missing Al atom with H added, near the boundary of amorphous Al$_{2}$O$_{3}$ on amorphous InGaZnO$_{4}$, 1.8 Å into the amorphous Al2O3 from interface 1 | r²SCAN (remark: one site in one model; the passivant doesn't stay bonded at the defect; its depth differs with its charge; not checked against measurements) | binding energy (positive if bound) relative to interstitial H 5.2 Å into the amorphous Al2O3 (Fermi level at the VBM of amorphous InGaZnO4) 1.27 eV